Compound	Space group	Case	Method	Remark	Result
surface dissociation step CH3CH(CH3)NCHCHNH* + * → CH3CH(CH3)NCHCHN* + H* on Ni/Si-terminated NiSi(111)	-	-	optB88-vdW//rev-vdW-DF2	not checked against measurements; the surface itself rearranges	ΔE_r (each adsorbed species calculated separately) 0.02 eV
GaSb	F-43m	Lomer edge dislocation, Burgers vector 1/2⟨110⟩, line along ⟨110⟩, glide plane (001), core structure: 5/7 ring, dipole array with cores 22 Å apart	r2SCAN	not checked against measurements; the cell has little or no gap, so it may not be converged; the crystal between the cell's cores is strongly sheared	average dislocation energy per unit length for the gallium and antimony cores, core and elastic terms included 0.834 eV/Å